| formula | space group | system | functional | remark | highest zone-center phonon frequency [cm-1] |
|---|---|---|---|---|---|
| orthorhombic BeMg2SeTe2 | Imm2, #44 | - | SevenNet-0+D3(BJ) (machine-learned potential) | without LO-TO splitting | 433 |
| monoclinic AgSi2As3 | Cc, #9 | - | PET-OMat-S (machine-learned potential) | without LO-TO splitting | 387 |
| cubic FeCo2Pb | Fm-3m, #225 | - | PBEsol | without LO-TO splitting | 203 |
| rhombohedral Mn2O3 (manganese(III) oxide) | R-3, #148 | -3% (0001) biaxial strain | SevenNet-l3i5 (machine-learned potential) | doubtful; without LO-TO splitting | 604 |
| trigonal BaCuSeO6 | P312, #149 | - | MACE-MPA-0 (machine-learned potential) | without LO-TO splitting | 594 |
| Nb2CoAl4 | Cm | - | PET-OMat-S (machine-learned potential) | without LO-TO splitting | 352 |
| tetragonal LaAu2Si2 | P4/nmm, #129 | - | r2SCAN | without LO-TO splitting | 332 |
| rhombohedral KInCl3 | R-3, #148 | - | LDA | without LO-TO splitting | 261 |
| Ag2HgSiS3Se | Cm | - | r2SCAN | without LO-TO splitting | 502 |
| orthorhombic Ba2RhPdSn4 | Amm2, #38 | - | PET-OMat-S (machine-learned potential) | without LO-TO splitting | 163 |
| tetragonal TiFe2Al | P4/mmm, #123 | - | PBEsol | without LO-TO splitting | 366 |
| Sr2SiCN4 | C2/m | -0.8% biaxial strain in the (001) plane | PBEsol | without LO-TO splitting | 2014 |
| tetragonal YPd5Te | P4/mmm, #123 | - | PBEsol | without LO-TO splitting | 199 |
| orthorhombic Sr3Cu2Sn2 | Immm, #71 | - | PET-MAD-S 1.6 (machine-learned potential) | without LO-TO splitting | 176 |
| half-Heusler YNiBi | - | (001)-plane biaxial strain: +2%, cell clamped out of plane | optB88-vdW | without LO-TO splitting | 168 |
| Sr2ScAuO6 | Fm-3m | - | PBEsol | without LO-TO splitting | 790 |
| Hf6WSi | Pm-3 | - | PBEsol | without LO-TO splitting | 208 |
| tetragonal Pt5Ni3 | I-4m2, #119 | - | MACE-MPA-0 (machine-learned potential) | without LO-TO splitting | 199 |
| orthorhombic RbCuCaS2 | Cmme, #67 | - | r2SCAN | without LO-TO splitting | 410 |
| orthorhombic TiTa2C | Cmmm, #65 | - | MACE-MPA-0 (machine-learned potential) | without LO-TO splitting | 569 |
| trigonal Zn3SiO2F6 | P-3m1, #164 | - | SevenNet-l3i5+D3(BJ) (machine-learned potential) | without LO-TO splitting | 710 |
| monoclinic C2H4N4 | P2_1/c, #14 | - | rVV10 | without LO-TO splitting | 3219 |
| Y6Fe4AgAu | I4/mmm | - | MACE-MPA-0 (machine-learned potential) | without LO-TO splitting | 144 |
| hexagonal V2GaGe | P6_3/mmc, #194 | - | HSE06 | without LO-TO splitting | 348 |